{"compound": "IF5", "space_group": "Cmc21", "system": "+3% biaxial strain in the (001) plane, other dimensions held", "method": "DD-r²SCANH", "theoretical E_gap [eV]": 9.80}
{"compound": "Ga6P2NSb3", "space_group": "P3m1", "method": "HSE06", "theoretical E_gap [eV]": 0.00}
{"compound": "Pb2AlNbO6", "space_group": "Fm-3m", "system": "uniaxial strain ε = -1.2% along [110]", "method": "optB88-vdW", "theoretical E_gap [eV]": 2.56}
{"compound": "InAl4P2As3", "space_group": "I-4m2", "method": "HSE06", "theoretical E_gap [eV]": 1.94}
{"compound": "C16H4Cl4N4", "space_group": "P-1", "system": "external pressure of 0.5 GPa", "method": "DD-PBE0", "theoretical E_gap [eV]": 2.91}
{"compound": "HfPt2S2Se4", "space_group": "P-3m1", "method": "HSE06+D3(BJ)", "theoretical E_gap [eV]": 0.49}
{"compound": "SnZnSSe", "space_group": "P3m1", "system": "(0001)-plane biaxial strain: +3%", "method": "HSE06", "theoretical E_gap [eV]": 1.21}
{"compound": "Ti2Co3Ni2Al3", "space_group": "P4mm", "system": "+1.5% uniaxial strain along [100]", "method": "PBEsol+DMFT", "theoretical E_gap [eV]": 0.00}
{"compound": "Cs2N2F", "space_group": "C2/m", "method": "PBEsol", "theoretical E_gap [eV]": 0.00}
{"compound": "C18H12N2S2", "space_group": "P-1", "method": "HSE06+D3(BJ)", "theoretical E_gap [eV]": 0.99}
{"compound": "Ba2SrLu4O9", "space_group": "R32", "method": "HSE06", "theoretical E_gap [eV]": 4.65}
{"compound": "AlNbO4 (aluminum orthoniobate)", "space_group": "P2/c", "method": "TPSS", "theoretical E_gap [eV]": 3.33}
{"compound": "Pt2Mo-type VNi2", "system": "(001) plane strained biaxially by +3.6%, remaining dimensions unchanged", "method": "HISS", "theoretical E_gap [eV]": 0.00}
{"compound": "Nb2MoO8", "space_group": "Cmm2", "system": "-3.6% uniaxial strain along [010], other dimensions held", "method": "HSE06", "theoretical E_gap [eV]": 2.72}
{"compound": "CsLiZrF6", "space_group": "P312", "system": "(0001)-plane biaxial strain: -1.5%", "method": "GW (G0W0@r²SCAN)", "theoretical E_gap [eV]": 10.73}
{"compound": "Sc4O", "space_group": "Cmce", "method": "PBEsol", "theoretical E_gap [eV]": 0.00}
{"compound": "CoAl2", "space_group": "Fm-3m", "method": "PBEsol+DMFT", "theoretical E_gap [eV]": 0.00}
{"compound": "Ba3Nb2ZrO9", "space_group": "P-3m1", "method": "r2SCAN", "theoretical E_gap [eV]": 0.00}
{"compound": "Cd3Zn2STe4", "space_group": "Cm", "method": "HSE06", "theoretical E_gap [eV]": 1.58}
{"compound": "TiPdGe", "space_group": "P-6m2", "method": "HSE06", "theoretical E_gap [eV]": 0.00}
{"compound": "InRuO3", "space_group": "Pnma", "method": "PBEsol+DMFT", "theoretical E_gap [eV]": 0.00}
{"compound": "Co3Al2", "space_group": "R-3m", "system": "uniaxial strain ε = +0.8% along [0001]", "method": "r2SCAN", "theoretical E_gap [eV]": 0.00}
{"compound": "C7H5P", "space_group": "Pc", "system": "at 1.5 GPa", "method": "LDA", "theoretical E_gap [eV]": 2.52}
{"compound": "NbW", "space_group": "Amm2", "method": "r2SCAN", "theoretical E_gap [eV]": 0.00}